DFT results

1. an O vacancy in amorphous InGaZnO4 (cooled at 3 K/ps), 168-atom sample no. 4: r²SCAN + transition-state theory (remark: a learned potential made the glass; not checked against measurements) log10 of the defect's diffusivity in cm²/s (at 300 °C, Fermi level at the conduction band minimum, with trapping at charge 0) -19.3